Computed values

HSE06 on r2SCAN geometries run on amorphous indium zinc oxide with an atomic In:Zn ratio of 1:2, Zn atom (bonded to 5 O; 3.34 Å from the defect) at an O vacancy holding one H (charge -1; as H on metal; the missing O was bonded to 2 In and 2 Zn; nearest metals Zn at 1.9 Å, Zn at 2.0 Å, In at 2.2 Å, In at 2.4 Å and Zn at 3.3 Å) (remark: such values missed their lab check; a learned potential made the glass; it may ionize in a larger cell; metals trap two of the electrons, and in HSE06 such forms are almost never as stable as charge +1; the sign means little, as η is near 1) finished: zinc-67 quadrupolar coupling C_Q = 18.1 MHz
LAK on r2SCAN geometries run on amorphous indium zinc oxide with an atomic In:Zn ratio of 1:5, Zn atom (bonded to 4 O at 2.00 to 2.05 Å), defect-free, quenched sample 1 (remark: such values missed their lab check; a learned potential made the glass) finished: zinc-67 quadrupolar coupling C_Q = -15.2 MHz
r2SCAN run on amorphous gallium zinc oxide with an atomic Ga:Zn ratio of 1:5, Zn atom (bonded to 4 O; 3.81 Å from the defect) at an O vacancy holding one H (charge +1; as H on metal; the missing O was bonded to 4 Zn; nearest metals Zn at 1.8 Å, Zn at 1.9 Å, Zn at 1.9 Å, Zn at 2.7 Å and Ga at 3.8 Å) (remark: such values missed their lab check; a learned potential made the glass) finished: zinc-67 quadrupolar coupling C_Q = -33.2 MHz, asymmetry parameter η of the electric field gradient tensor = 0.89
LAK on r2SCAN geometries run on amorphous gallium zinc oxide with an atomic Ga:Zn ratio of 1:1, Zn atom (bonded to 4 O at 1.87 to 2.10 Å), defect-free, quenched sample 2 (remark: such values missed their lab check; a learned potential made the glass) finished: zinc-67 quadrupolar coupling C_Q = -31.1 MHz
HSE06 on r2SCAN geometries run on amorphous InGaZnO4, Zn atom (bonded to 5 O at 1.92 to 2.49 Å), defect-free, quenched sample 3 (remark: such values missed their lab check; a learned potential made the glass) finished: zinc-67 quadrupolar coupling C_Q = -14.4 MHz
LAK on r2SCAN geometries run on amorphous gallium zinc oxide with an atomic Ga:Zn ratio of 1:2, Zn atom (bonded to 4 O; 2.53 Å from the defect) at an O vacancy holding two H (charge +2; as one H on metal and a hydroxyl; the missing O was bonded to 2 Ga and 1 Zn; nearest metals Ga at 1.8 Å, Ga at 1.9 Å, Zn at 2.3 Å, Zn at 2.7 Å and Zn at 3.6 Å) (remark: such values missed their lab check; a learned potential made the glass) finished: zinc-67 quadrupolar coupling C_Q = 20.3 MHz
r2SCAN with semicore states run on amorphous In-Ga-Zn-O (In:Ga:Zn = 1:1:4), Zn atom (bonded to 4 O at 1.85 to 2.25 Å), defect-free, quenched sample 2 (remark: such values missed their lab check; a learned potential made the glass) finished: zinc-67 quadrupolar coupling C_Q = 35.2 MHz
HSE06 on r2SCAN geometries run on amorphous In-Ga-Zn oxide (In:Ga:Zn = 1:3:6), Zn atom (bonded to 5 O; 2.45 Å from the defect) at interstitial H (charge +1; as a hydroxyl; nearest metals Zn at 2.5 Å, Zn at 2.5 Å, Zn at 2.5 Å, In at 2.6 Å and Zn at 3.1 Å) (remark: such values missed their lab check; a learned potential made the glass) finished: zinc-67 quadrupolar coupling C_Q = 12.6 MHz